## CaAgIn6 (Cmmm)
r2SCAN results
plasma energy: 6.15 eV
Fermi-surface rms average of v_F: 9.76 ×10⁵ m/s
ρ_0λ product: 13.5 ×10⁻¹⁶ Ω m²
smallest intraband plasma frequency: 6.02 eV
highest plasma frequency ω_p in any direction: 6.25 eV
figure of merit ρλ along the optimal transport axis: 12.8 ×10⁻¹⁶ Ω m²

## SnPt4Mg3 (I4/mmm, tetragonal)
r2SCAN results
plasma energy: 5.59 eV
Fermi-surface rms average of v_F: 8.74 ×10⁵ m/s
ρ_0λ product: 15.4 ×10⁻¹⁶ Ω m²
smallest intraband plasma frequency: 5.06 eV
highest plasma frequency ω_p in any direction: 6.52 eV
figure of merit ρλ along the optimal transport axis: 11.9 ×10⁻¹⁶ Ω m²

## Sc6YS8 (Fm-3m, cubic)
r2SCAN results
plasma energy: 4.41 eV
Fermi-surface rms average of v_F: 6.04 ×10⁵ m/s
ρ_0λ product: 16.2 ×10⁻¹⁶ Ω m²

## Al3Au2IrTi2Hf (Amm2, orthorhombic)
r2SCAN results
plasma energy: 2.56 eV
Fermi-surface rms average of v_F: 2.80 ×10⁵ m/s
ρ_0λ product: 23.4 ×10⁻¹⁶ Ω m²
smallest intraband plasma frequency: 1.89 eV
highest plasma frequency ω_p in any direction: 3.51 eV
figure of merit ρλ along the optimal transport axis: 12.1 ×10⁻¹⁶ Ω m²

## Sn4GaIn10 (I4/m, tetragonal)
r2SCAN results
plasma energy: 5.19 eV
Fermi-surface rms average of v_F: 11.3 ×10⁵ m/s
ρ_0λ product: 22.0 ×10⁻¹⁶ Ω m²
smallest intraband plasma frequency: 5.02 eV
highest plasma frequency ω_p in any direction: 5.27 eV
figure of merit ρλ along the optimal transport axis: 21.4 ×10⁻¹⁶ Ω m²

## 6H-perovskite Os2Ba3LiO9
r2SCAN results
plasma energy: 0.59 eV
Fermi-surface rms average of v_F: 0.84 ×10⁵ m/s
ρ_0λ product: 132 ×10⁻¹⁶ Ω m²
smallest intraband plasma frequency: 0.47 eV
highest plasma frequency ω_p in any direction: 0.77 eV
figure of merit ρλ along the optimal transport axis: 82.3 ×10⁻¹⁶ Ω m²

## Au4Ag2Ba (I4/mmm, tetragonal)
r2SCAN results
plasma energy: 4.67 eV
Fermi-surface rms average of v_F: 7.14 ×10⁵ m/s
ρ_0λ product: 17.5 ×10⁻¹⁶ Ω m²
smallest intraband plasma frequency: 3.71 eV
highest plasma frequency ω_p in any direction: 5.08 eV
figure of merit ρλ along the optimal transport axis: 15.6 ×10⁻¹⁶ Ω m²

## MoLaON2 (P21/c, monoclinic)
r2SCAN results
plasma energy: 3.67 eV
Fermi-surface rms average of v_F: 6.83 ×10⁵ m/s
ρ_0λ product: 25.1 ×10⁻¹⁶ Ω m²
smallest intraband plasma frequency: 2.74 eV
highest plasma frequency ω_p in any direction: 4.94 eV
figure of merit ρλ along the optimal transport axis: 14.5 ×10⁻¹⁶ Ω m²

## InScCa (Pnma, orthorhombic)
r2SCAN results
plasma energy: 0.24 eV
Fermi-surface rms average of v_F: 2.14 ×10⁵ m/s
smallest intraband plasma frequency: 0.16 eV
highest plasma frequency ω_p in any direction: 0.28 eV

## Sn3Mg4Ba2Sb (P-4m2, tetragonal)
r2SCAN results
plasma energy: 4.08 eV
Fermi-surface rms average of v_F: 10.2 ×10⁵ m/s
ρ_0λ product: 34.5 ×10⁻¹⁶ Ω m²
smallest intraband plasma frequency: 0.43 eV
highest plasma frequency ω_p in any direction: 4.99 eV
figure of merit ρλ along the optimal transport axis: 23.1 ×10⁻¹⁶ Ω m²

## AuPt2Cr (P4/mmm, tetragonal)
r2SCAN results
plasma energy: 5.09 eV
Fermi-surface rms average of v_F: 5.35 ×10⁵ m/s
ρ_0λ product: 11.3 ×10⁻¹⁶ Ω m²
smallest intraband plasma frequency: 4.83 eV
highest plasma frequency ω_p in any direction: 5.21 eV
figure of merit ρλ along the optimal transport axis: 10.9 ×10⁻¹⁶ Ω m²

## Rh3NiSc2 (R-3m, rhombohedral)
r2SCAN results
plasma energy: 3.57 eV
Fermi-surface rms average of v_F: 3.31 ×10⁵ m/s
ρ_0λ product: 13.8 ×10⁻¹⁶ Ω m²
smallest intraband plasma frequency: 3.54 eV
highest plasma frequency ω_p in any direction: 3.59 eV
figure of merit ρλ along the optimal transport axis: 13.8 ×10⁻¹⁶ Ω m²

## Sn7Ru2Ba3 (Cmmm, orthorhombic)
r2SCAN results
plasma energy: 2.38 eV
Fermi-surface rms average of v_F: 3.26 ×10⁵ m/s
ρ_0λ product: 31.5 ×10⁻¹⁶ Ω m²
smallest intraband plasma frequency: 1.81 eV
highest plasma frequency ω_p in any direction: 2.88 eV
figure of merit ρλ along the optimal transport axis: 22.8 ×10⁻¹⁶ Ω m²

## AgRuAs (P4/nmm, tetragonal)
r2SCAN results
plasma energy: 2.85 eV
Fermi-surface rms average of v_F: 4.93 ×10⁵ m/s
ρ_0λ product: 33.5 ×10⁻¹⁶ Ω m²
smallest intraband plasma frequency: 1.87 eV
highest plasma frequency ω_p in any direction: 3.23 eV
figure of merit ρλ along the optimal transport axis: 26.3 ×10⁻¹⁶ Ω m²

## Ir4ScLa2Si3 (P-4m2, tetragonal)
r2SCAN results
plasma energy: 3.44 eV
Fermi-surface rms average of v_F: 4.22 ×10⁵ m/s
ρ_0λ product: 18.4 ×10⁻¹⁶ Ω m²
smallest intraband plasma frequency: 3.09 eV
highest plasma frequency ω_p in any direction: 3.60 eV
figure of merit ρλ along the optimal transport axis: 16.1 ×10⁻¹⁶ Ω m²

## NaAgMnTe3 (P21/m)
r2SCAN+rVV10 results
plasma energy: 2.29 eV
Fermi-surface rms average of v_F: 4.00 ×10⁵ m/s
ρ_0λ product: 40.0 ×10⁻¹⁶ Ω m²
smallest intraband plasma frequency: 1.34 eV
highest plasma frequency ω_p in any direction: 3.16 eV
figure of merit ρλ along the optimal transport axis: 22.4 ×10⁻¹⁶ Ω m²

## CuRh2B (Cmcm, orthorhombic)
r2SCAN results
plasma energy: 4.62 eV
Fermi-surface rms average of v_F: 3.74 ×10⁵ m/s
ρ_0λ product: 9.70 ×10⁻¹⁶ Ω m²
smallest intraband plasma frequency: 3.43 eV
highest plasma frequency ω_p in any direction: 5.53 eV
figure of merit ρλ along the optimal transport axis: 7.02 ×10⁻¹⁶ Ω m²

## In2Au2Ca (P21/m, monoclinic)
r2SCAN results
plasma energy: 4.25 eV
Fermi-surface rms average of v_F: 7.56 ×10⁵ m/s
ρ_0λ product: 21.8 ×10⁻¹⁶ Ω m²
smallest intraband plasma frequency: 3.23 eV
highest plasma frequency ω_p in any direction: 5.02 eV
figure of merit ρλ along the optimal transport axis: 17.1 ×10⁻¹⁶ Ω m²

## Zr6Ir2N (P21/c)
r2SCAN results
plasma energy: 1.70 eV
Fermi-surface rms average of v_F: 1.72 ×10⁵ m/s
ρ_0λ product: 32.0 ×10⁻¹⁶ Ω m²
smallest intraband plasma frequency: 1.53 eV
highest plasma frequency ω_p in any direction: 1.92 eV
figure of merit ρλ along the optimal transport axis: 26.4 ×10⁻¹⁶ Ω m²

## AlGa4Ag (C2/c, monoclinic)
r2SCAN results
plasma energy: 7.19 eV
Fermi-surface rms average of v_F: 10.0 ×10⁵ m/s
ρ_0λ product: 10.3 ×10⁻¹⁶ Ω m²
smallest intraband plasma frequency: 6.40 eV
highest plasma frequency ω_p in any direction: 7.72 eV
figure of merit ρλ along the optimal transport axis: 9.22 ×10⁻¹⁶ Ω m²

## BiSc3N2 (P63/mmc)
r2SCAN results
plasma energy: 4.81 eV
Fermi-surface rms average of v_F: 5.94 ×10⁵ m/s
ρ_0λ product: 14.1 ×10⁻¹⁶ Ω m²
smallest intraband plasma frequency: 2.65 eV
highest plasma frequency ω_p in any direction: 5.58 eV
figure of merit ρλ along the optimal transport axis: 11.0 ×10⁻¹⁶ Ω m²

## Nb6GeSb (Pm-3, cubic)
r2SCAN results
plasma energy: 2.97 eV
Fermi-surface rms average of v_F: 2.04 ×10⁵ m/s
ρ_0λ product: 13.8 ×10⁻¹⁶ Ω m²

## WTe2I (Pmmn, orthorhombic)
r2SCAN+rVV10 results
plasma energy: 3.76 eV
Fermi-surface rms average of v_F: 6.59 ×10⁵ m/s
ρ_0λ product: 29.7 ×10⁻¹⁶ Ω m²
smallest intraband plasma frequency: 0.59 eV
highest plasma frequency ω_p in any direction: 5.59 eV
figure of merit ρλ along the optimal transport axis: 16.5 ×10⁻¹⁶ Ω m²

## Al4ZnLa5 (P4/mmm, tetragonal)
r2SCAN results
plasma energy: 3.04 eV
Fermi-surface rms average of v_F: 3.93 ×10⁵ m/s
ρ_0λ product: 25.9 ×10⁻¹⁶ Ω m²
smallest intraband plasma frequency: 2.85 eV
highest plasma frequency ω_p in any direction: 3.12 eV
figure of merit ρλ along the optimal transport axis: 23.6 ×10⁻¹⁶ Ω m²